According to scalar-relativistic r2SCAN, the Nb–Sn pair (neutral atoms, isolated) (lowest electronic state found) has an ε_HOMO(R = 2.4 Å) of -4.27 eV.
At the scalar-relativistic r2SCAN level, the Fe–Os pair (neutral atoms, isolated) (lowest electronic state found) shows an ε_HOMO(R = 0.3 Å) of -5.33 eV, an ε_HOMO(R = 0.35 Å) of -6.29 eV, an ε_HOMO(R = 0.4 Å) of -4.99 eV, an ε_HOMO(R = 0.45 Å) of -4.41 eV, an ε_HOMO(R = 0.5 Å) of -4.24 eV and an ε_HOMO(R = 0.6 Å) of -3.91 eV.
According to scalar-relativistic r2SCAN, the Br–Sb pair (neutral atoms, isolated) (lowest electronic state found) has an ε_HOMO(R = 0.7 Å) of -3.22 eV, an ε_HOMO(R = 0.8 Å) of -3.28 eV, an ε_HOMO(R = 0.9 Å) of -3.31 eV, an ε_HOMO(R = 1 Å) of -3.43 eV, an ε_HOMO(R = 1.1 Å) of -3.56 eV and an ε_HOMO(R = 1.2 Å) of -3.67 eV.
At the scalar-relativistic r2SCAN level, an isolated pair of neutral Ir and Bi atoms (lowest electronic state found) shows an ε_HOMO(R = 1 Å) of -5.46 eV, an ε_HOMO(R = 1.1 Å) of -5.51 eV, an ε_HOMO(R = 1.2 Å) of -5.08 eV, an ε_HOMO(R = 1.3 Å) of -4.66 eV, an ε_HOMO(R = 1.4 Å) of -4.20 eV and an ε_HOMO(R = 1.5 Å) of -4.37 eV.
According to scalar-relativistic r2SCAN, an isolated pair of neutral Kr and Bi atoms (lowest electronic state found) has an ε_HOMO(R = 0.8 Å) of -2.90 eV, an ε_HOMO(R = 0.9 Å) of -2.90 eV, an ε_HOMO(R = 1 Å) of -3.01 eV, an ε_HOMO(R = 1.1 Å) of -3.12 eV, an ε_HOMO(R = 1.2 Å) of -3.20 eV and an ε_HOMO(R = 1.3 Å) of -3.24 eV.
According to scalar-relativistic r2SCAN, the Ba–Pt pair (neutral atoms, isolated) (lowest electronic state found) has an ε_HOMO(R = 0.9 Å) of -3.10 eV, an ε_HOMO(R = 1 Å) of -3.29 eV, an ε_HOMO(R = 1.1 Å) of -3.26 eV, an ε_HOMO(R = 1.2 Å) of -3.18 eV, an ε_HOMO(R = 1.3 Å) of -3.10 eV and an ε_HOMO(R = 1.4 Å) of -3.06 eV.
At the scalar-relativistic r2SCAN level, the Co–Te pair (neutral atoms, isolated) (lowest electronic state found) shows an ε_HOMO(R = 1.3 Å) of -5.26 eV, an ε_HOMO(R = 1.4 Å) of -5.46 eV, an ε_HOMO(R = 1.5 Å) of -5.63 eV, an ε_HOMO(R = 1.6 Å) of -5.57 eV, an ε_HOMO(R = 1.8 Å) of -5.56 eV and an ε_HOMO(R = 2 Å) of -5.51 eV.
According to scalar-relativistic r2SCAN, the H–Ti pair (neutral atoms, isolated) (lowest electronic state found) has an ε_HOMO(R = 0.25 Å) of -3.32 eV, an ε_HOMO(R = 0.3 Å) of -3.29 eV, an ε_HOMO(R = 0.35 Å) of -3.29 eV, an ε_HOMO(R = 0.4 Å) of -3.28 eV, an ε_HOMO(R = 0.45 Å) of -3.23 eV and an ε_HOMO(R = 0.5 Å) of -3.13 eV.
At the scalar-relativistic r2SCAN level, the Ar–Mn pair (neutral atoms, isolated) (lowest electronic state found) shows an ε_HOMO(R = 0.2 Å) of -4.03 eV, an ε_HOMO(R = 0.25 Å) of -4.88 eV, an ε_HOMO(R = 0.3 Å) of -4.02 eV, an ε_HOMO(R = 0.35 Å) of -3.50 eV, an ε_HOMO(R = 0.4 Å) of -3.82 eV and an ε_HOMO(R = 0.45 Å) of -3.85 eV.
At the scalar-relativistic r2SCAN level, the Na–Ag pair (neutral atoms, isolated) (lowest electronic state found) shows an ε_HOMO(R = 0.2 Å) of -5.51 eV, an ε_HOMO(R = 0.25 Å) of -5.34 eV, an ε_HOMO(R = 0.3 Å) of -5.23 eV, an ε_HOMO(R = 0.35 Å) of -5.09 eV, an ε_HOMO(R = 0.4 Å) of -4.90 eV and an ε_HOMO(R = 0.45 Å) of -5.07 eV.
At the scalar-relativistic r2SCAN level, the Nb–Hg pair (neutral atoms, isolated) (lowest electronic state found) shows an ε_HOMO(R = 1.4 Å) of -4.45 eV, an ε_HOMO(R = 1.5 Å) of -4.40 eV, an ε_HOMO(R = 1.6 Å) of -4.33 eV, an ε_HOMO(R = 1.8 Å) of -4.13 eV, an ε_HOMO(R = 2 Å) of -3.79 eV and an ε_HOMO(R = 2.2 Å) of -3.63 eV.
At the scalar-relativistic r2SCAN level, the Cu–Mo pair (neutral atoms, isolated) (lowest electronic state found) shows an ε_HOMO(R = 0.7 Å) of -3.81 eV, an ε_HOMO(R = 0.8 Å) of -3.91 eV, an ε_HOMO(R = 0.9 Å) of -4.16 eV, an ε_HOMO(R = 1 Å) of -4.27 eV, an ε_HOMO(R = 1.1 Å) of -4.17 eV and an ε_HOMO(R = 1.2 Å) of -3.91 eV.